Simulation summary

Compound; Space group; System; Theory; Remark; Result
Zn_i in amorphous Zr2Al2O7; -; charge +1, Fermi level at mid-gap, mean over cells' lowest sites; r2SCAN+rVV10 on r2SCAN geometries; "not checked against measurements; a learned potential made the glass; charge or spin leaves the guest in some cells"; "solution energy relative to bulk Zn 0.94 eV; insertion energy relative to an isolated Zn atom -0.74 eV"
trigonal Nb2N (diniobium nitride); P-31m; Bi_Nb; r2SCAN; not checked against measurements; solution energy of Bi relative to bulk Bi and bulk Nb 4.90 eV
cubic RuTi; Pm-3m; Zn_Ti, rich limits set by the pure elements or spontaneous vacancies, ignoring other compounds; r2SCAN; "not checked against measurements; may not be converged with the cell's size"; "heat of solution of bulk zinc at the Ru-rich limit -0.72 eV; heat of solution of bulk zinc at the Ti-rich limit 0.97 eV"
Ta5N6; P63/mcm; W on Ta's site, the lowest of the inequivalent sites; RPBE on r2SCAN geometries; not checked against measurements; solution energy of W relative to bulk W and bulk Ta 1.99 eV
Ti5Si3; P63/mcm; Zr on Ti's site, the lowest of the inequivalent sites, rich limits set by the pure elements or spontaneous vacancies, ignoring other compounds; RPBE on r2SCAN geometries; not checked against measurements; "heat of solution of bulk zirconium at the Ti-rich limit -0.13 eV; heat of solution of bulk zirconium at the Si-rich limit -1.33 eV"
orthorhombic TiSi (titanium monosilicide); Pnma; Ge_Si; RPBE on r2SCAN geometries; not checked against measurements; solution energy of Ge relative to bulk Ge and bulk Si 0.45 eV
Pd2Si; P-62m; interstitial Ti; r2SCAN; not checked against measurements; solution energy of Ti relative to bulk Ti 0.05 eV
amorphous SiO2 (densified) containing one interstitial Rh atom; -; charge -1, Fermi level at mid-gap, mean over cells' lowest sites; HSE06 on r2SCAN geometries; "not checked against measurements; the glass is a bond-switching model"; insertion energy relative to an isolated Rh atom 0.79 eV
hexagonal TaN (tantalum nitride); P-62m; Re_Ta, the lowest of the inequivalent sites, rich limits set by the pure elements or spontaneous vacancies, ignoring other compounds; PBEsol on r2SCAN geometries; "not checked against measurements; may not be converged with the cell's size"; "heat of solution of bulk rhenium at the Ta-rich limit 3.19 eV; heat of solution of bulk rhenium at the N-rich limit 0.50 eV"
Ga_i in amorphous Ta50N32O18; -; relaxed from the largest voids, mean over sites; RPBE on r2SCAN geometries; "not checked against measurements; a learned potential made the glass"; solution energy relative to bulk Ga 1.09 eV
extra Co atom in H-free amorphous silicon oxycarbide with 9% C; -; charge +2, Fermi level at mid-gap, mean over cells' lowest sites; PBEsol on r2SCAN geometries; "not checked against measurements; the glass is a bond-switching model"; "solution energy relative to bulk Co 4.78 eV; insertion energy relative to an isolated Co atom -1.04 eV"
trigonal Ni2Al3; P-3m1; Cr_Ni; PBEsol on r2SCAN geometries; not checked against measurements; solution energy of Cr relative to bulk Cr and bulk Ni 2.71 eV